r2SCAN gives clinohedrite (CaZnSiO4·H2O) a r2SCAN Boltzmann-transport lattice thermal conductivity κ_l along the best-conducting direction at 300 K of 4.97 W/(m·K).

r2SCAN+rVV10 gives antiperovskite AlY3C a volumetric mass density of 4.38 g/cm3, an E_compound − E_competing phases of -92 meV per atom, an atomisation energy per atom of 5.44 eV per atom and an electronic DOS g(E_F) of 0.09 per eV per atom.

r2SCAN gives the (11-23) rhombohedral nickel carbide surface (non-spin-polarized) an E_surf of 2.1 J/m².

r2SCAN gives Mo2Sr5N7 in P-1, no. 2 a calculated band gap E_g of 1.4 eV.

strained cells' levels (r2SCAN, without spin-orbit coupling) gives 2H-BaNiO3 in P63/mmc an electron deformation potential of 1.5 eV.

DD-r2SCANH gives O'-form phosphorus pentoxide a difference between the lowest direct and fundamental band gaps (E_dir − E_g) in DD-r2SCANH of 0.00 eV.

r2SCAN gives Cs2ReF7 in C2/c (remark: the magnetic order is undecided) a largest atomic magnetic moment of 0.99 Bohr magnetons, a magnetisation μ_0M of 0.13 T and a min(E_non-FM) − E_FM of 0.0 meV per magnetic atom.

r2SCAN gives PtBa in P63/mmc, no. 194 a net spin moment of 0.0 Bohr magnetons per atom.